DFT results

Calculations on the reaction O-AlMeCl* + N2O → O-AlCl(OMe)* + N2 (oxidant's insertion; following O-H* + AlMe2Cl → O-AlMeCl* + CH4; the grafted Al is bonded to one O and one OH of the surface) on α-cristobalite SiO₂(101) surface with 4.9 single silanol groups/nm² (1.63 nm² cell) with rev-vdW-DF2//r2SCAN+rVV10 (remark: not checked against measurements) yield an E(TS) − E(adsorbed reactants) of 1.62 eV, a transition-state energy relative to the separated reactants of 1.39 eV, a reverse barrier from the adsorbed products of 4.67 eV and an overall kinetic barrier (largest E_later − E_earlier over all pairs of states, counting desorption) of 1.62 eV.
With HSE06-D3(BJ)//r2SCAN+rVV10 with a ωB97M-V cluster correction, we obtain for the etch step (*Ge)2(*GeH)GeBr + HBr(g) → (*Ge)2GeBr2 + *GeH2 (HBr breaking the Ge-Ge dimer bond) on (2×1) Ge(100) with one hydrogen atom chemisorbed on each atom of the surface dimers (1.28 nm² cell) (remark: r2SCAN+rVV10 missed its lab check on barriers) an E(TS) − E(adsorbed reactants) of 1.53 eV, a transition-state energy relative to the separated reactants of 1.30 eV, a back-reaction barrier of 1.40 eV and a ΔE‡_overall (maximum of E_j − E_i with state j after state i) of 1.53 eV.
Calculations on the reaction Si4H10(g) → Si2H5* + Si2H5* (dissociative adsorption) at neighbouring atoms of two dimers in one row (bare Si and bare Si) on H/Si(001)-(2×1), H-covered everywhere but the reaction site (2.36 nm² cell) with HSE06-D3(BJ)//r2SCAN+rVV10 (remark: r2SCAN+rVV10 missed its lab check on barriers; a barrierless path may exist) yield a surface reaction barrier from the adsorbed reactant, E_act of 0.40 eV, a transition-state energy relative to the separated reactants of -0.63 eV, a reverse barrier height E_b,rev of 2.50 eV and an overall barrier height, largest energy difference between any state and a later, higher one of 0.40 eV.
With HSE06-D3(BJ)//r2SCAN+rVV10, we obtain for the reaction I* + H* → HI(g) (recombinative desorption) at two neighbouring top atoms (Si-I and Ge-H) on Si(111) surface with its remaining dangling bonds terminated by H (1.15 nm² cell) (remark: r2SCAN+rVV10 missed its lab check on barriers; no saddle was found) a barrier height of 3.18 eV.